PET-OMat-S (machine-learned potential) predicts that the (111) surface of Pd6Ag2B in Fm-3m (4.6 Å film) has a surface energy of 1.13 J/m².